We ran ωB97X-D3(BJ) on the pre-reactive complex for gas-phase ligand exchange between HfI4 and Ga(CH3)3 to form Hf(CH3)I3 and Ga(CH3)2I (singlet spin state) and found that its interatomic distance R(Hf-I) for the bond cleaved during the reaction is 2.86 Å, its Mayer bond order of the reaction's scissile Hf–I bond is 0.70, its interatomic distance R(Ga-C) for the bond cleaved during the reaction is 2.03 Å, its Mayer bond order of the reaction's scissile Ga–C bond is 0.81, its separation of the hafnium and carbon atoms between which the reaction forms a bond is 2.66 Å and its MBO of the Hf–C bond that forms in the reaction is 0.34.

When the gas-phase formation of HfClI3 and HCl from HfCl2I2 and HI by protonolysis is calculated with ωB97X-D3(BJ), the new Hf–I bond length in the first product is 2.64 Å, the Mayer bond index for the Hf-I bond formed in the first product is 1.24, the Hirshfeld stockholder charge on the first product's hafnium atom is 0.45 e, the H–Cl internuclear separation for the new bond in the second-listed product is 1.28 Å and the Mayer bond index for the H-Cl bond formed in the second product is 0.99.